Calculated properties

formula & symmetry & case & method & remark & result \\
\hline
NbMoS$_{4}$ & R3m & uniaxial strain ∥ [1$\bar{1}$00]: +1.6% & GFN1-xTB (tight binding) & - & density of states within about 0.2 eV of the Fermi level 0.754 states/eV per atom; energy relative to the unstrained cell 1.638 meV/atom; uniaxial stress, positive in tension 1.823 GPa \\
Mn3SnC & Pm-3m & - & MACE-MPA-0 (machine-learned potential) & - & volume 12.4 Å³/atom \\
LiPd$_{2}$Sn & Fm$\bar{3}$m & - & GGA-PBE & - & density of states within about 0.2 eV of the Fermi level 0.412 states/eV per atom; mean Fermi velocity 8.454 10⁵ m/s \\
In4Sb3P & P-43m & - & PET-OMAD-S (machine-learned potential) & without LO-TO splitting & top optical phonon 277 cm-1 \\
SrHfC$_{4}$ & C2/m & - & GGA-PBEsol & - & volume 13.4 Å³/atom \\
CsCl-type CoAl & - & - & GGA-PBEsol & - & volume 11.3 Å³/atom \\
InGaSb2 & P3m1 & - & GGA-PBEsol & - & shear modulus (Hill average) 23.30 GPa; Young's modulus (Hill average) 59.77 GPa; elastic constant C11 78.04 GPa; elastic constant C12 32.43 GPa; elastic constant C13 23.94 GPa; elastic constant C33 96.42 GPa \\
α-Li$_{3}$N & - & uniaxial strain ∥ [0001]: +1% & r²SCAN & - & energy relative to the unstrained cell 0.425 meV/atom; uniaxial stress, positive in tension 1.453 GPa \\